GGA-PBEsol gives SrPt2ZnMg (I-4m2) a bulk elastic modulus of 88 GPa.

GGA-PBEsol gives SnSi4C5 (#119) a bulk elastic modulus of 201 GPa.

GGA-PBEsol predicts that Ba3O2S (#164) has a bulk elastic modulus of 64 GPa.

PET-OMAD-S (machine-learned potential) gives MgInZr2 (#123) a bulk elastic modulus of 72 GPa.

PET-OMAD-S (machine-learned potential) predicts that In5P4Sb (#8) has a bulk elastic modulus of 58 GPa.

PET-OMAD-S (machine-learned potential) predicts that K4AuBr2Cl (P2/m) has a bulk elastic modulus of 13 GPa.

GGA-PBEsol predicts that KLiO (P4/nmm) has a bulk elastic modulus of 40 GPa.

GGA-PBEsol gives CuPd2V (#123) a bulk elastic modulus of 200 GPa.